Calculated properties

As substituting for Te (site 2 of 2) in Pt3Se4Te2 [R3] (1 in 8) was studied in r2SCAN meta-GGA, where its density of electronic states g(E) within roughly 0.4 eV on either side of the Fermi level equals 0.250 states/eV per atom.
The (010) surface of NaSnF2Br [P21/m] (6.1 Å film) was studied in HSE06 hybrid DFT, where its calculated E_gap equals 4.6 eV.